First-principles data

amorphous InGaZnO4 (cooled at 3 K/ps), Ga atom (bonded to 5 O; to 4 O without the defect; 3.71 Å from the defect) at an O vacancy holding two H (charge 0; as two H on metals; the missing O was bonded to 2 In and 1 Zn; nearest metals In at 2.0 Å, In at 2.1 Å, Zn at 2.2 Å, Ga at 2.9 Å and Zn at 3.3 Å) / r²SCAN (remark: not checked against measurements; a learned potential made the glass; with the core hole its sign may differ) / initial-state Ga 1s binding-energy shift (relative to its element's mean in the defect-free film) -0.28 eV / initial-state Ga 1s binding-energy shift (relative to the same atom without the defect) -0.13 eV